According to r2SCAN+rVV10, the etch step (*Si)Si(OH)3 + OH(g) → *Si• + Si(OH)4(g) (OH• breaking the last Si-Si back bond; once the site has reacted with 2 H2O) on Si(110) terminated with one H per outermost Si atom (1.25 nm^2 surface supercell) has a zero-point energy correction to the reaction energy, from separated reactants to separated products of 0.13 eV.